rhombohedral Bi2Se3 (R-3m), Na on Bi's site; r²SCAN+rVV10; sodium Bader net charge at a total defect charge of -2: 0.84 e
ZrSi2 (Cmcm), Ga on Zr's site; PBEsol on r²SCAN geometries (remark: not checked against measurements); solution energy of Ga relative to bulk Ga and bulk Zr: 4.36 eV
bare TiC(100), ordered monolayer of the thiol C6H6S (R-SH → RS* + ½ H2, R = phenyl), 4.29 molecules per nm², 2 per cell; optB88-vdW on rev-vdW-DF2 geometries (remark: this kind of calculation missed its lab check; such changes were mostly too negative; noisy by about 0.05 eV); work-function modification Δϕ due to the coating: -0.75 eV
clean TiN(100) surface, etch step *NH2 + *NH → *N + NH3(g) (NH3 forming from NH2 and a neighbouring NH; once the site has reacted with 3 HBr), 1.16 nm² supercell; RPBE//r²SCAN+rVV10 (remark: not checked against measurements; the initial surface may have a lower form; the reference surface relaxed to a lower form); ΔE_rxn (to separated products): -0.57 eV
C (Fd-3m), Ge on C's site next to interstitial C, charge -1, spin 1/2, about Cs symmetry, nucleus: C with 4 C at 1.44 to 1.60 Å, 2.26 Å from the atom with the most spin, mean of 2 alike; PBEsol on HSE06 geometries; isotropic ¹³C hyperfine coupling constant: 30.4 MHz; ¹³C anisotropic hyperfine parameter b (A∥ = a + 2b): 3.28 MHz; atomic spin population (Voronoi partitioning): 0.028 electrons
amorphous InGaZnO4 with a surface OH density of 6.9 nm⁻², band of the skeletal bend at Al bonded to two Cl and two O (mixed with the In-O stretch of OH bonded to Al and In; one mode per cell) at the reacting site before the step O-H* + O-AlCl2* → (O)2AlCl* + HCl (earlier: AlCl3 monomer binds at O-H and loses Cl as HCl), 1.2 nm² surface cell; GGA-PBEsol (remark: not checked against measurements; one small patch, and a learned potential made the glass; other bonds also changed, which the equation doesn't show; less sure, as it couples to atoms that were held); per-cell infrared absorption intensity for light polarized normal to the surface: 34 km/mol
elemental silicon (Fd-3m, no. 227), Na interstitial at the Lomer dislocation, Burgers vector 1/2⟨110⟩, line along ⟨110⟩, glide plane (001), core structure: 5/7 ring, one defect per 15.4 Å of line; r²SCAN (remark: this method missed its lab check; the crystal between the cell's cores is strongly sheared); segregation energy to the dislocation for charge state +1, sign chosen so that positive means attraction: 1.67 eV
m-zirconium oxide, Fe_Zr defect, total magnetic moment 5 μB for q = +1 and 4 μB for q = 0; r²SCAN (remark: the spin is unsure; from an extrapolated curve; such barriers missed their lab check, and real ones can be far lower); classical electron trapping barrier from configuration-coordinate potential energy curves, defect charge +1 before capture: 2.47 eV
cobalt metal (Fm-3m, no. 225), unsupported (100) film with a thickness of 2.94 nm, made, number of atomic layers N = 17; r²SCAN on rescaled PBEsol geometries (remark: a lower magnetic state may have been missed); max. site magnetic moment: 1.98 μB; lowest site magnetic moment (largest moment taken as positive): 1.84 μB; net magnetic moment per 17-atom cell (sum of atomic moments): 32.14 μB
AlN(0001), with three F for every four top Al atoms, etch step *AlF2 + *N + HF(g) + H2O(g) → *AlF2-F + *N-H + H2O(g) (HF splitting its H-F bond over AlF2 and N, with H2O as the proton's relay), 1.00 nm² cell; r²SCAN+rVV10 (remark: the polar slab has an unscreened field); zero-point correction ΔE_ZPE to the adsorption energy of the co-adsorbed reactant pair: 0.23 eV
surface step SiH4* + Br* → SiH3* + HBr* on the Si-terminated NbSi2(10-12) surface carrying 6.5 preadsorbed Br per nm², supercell area of 1.53 nm²; r²SCAN+rVV10//rev-vdW-DF2 (remark: the same calculation in rev-vdW-DF2 missed its lab check on clean surfaces' barriers; the barrier may be too high, as the path starts above the reactants' lowest state; the surface itself rearranges; the layer rearranges into a higher form than its reference, and a lower one may exist; it binds differently on the clean surface; the clean surface's value is doubtful); ΔE_TS relative to the clean surface (gas-phase reference for both): 1.92 eV
SiH3SiH2 adsorbed on Ni/Si-terminated NiSi(111) precovered with 1.9 dmap per nm², 1.54 nm² cell, dmap: 1-dimethylamino-2-propoxide; rev-vdW-DF2 (remark: the layer has a lower arrangement that the search missed); shortest Si(adsorbate)–Si(surface) bond length: 2.37 Å; longest Si-H bond length in the adsorbate: 1.51 Å; Si–Si bond length in the adsorbate: 2.36 Å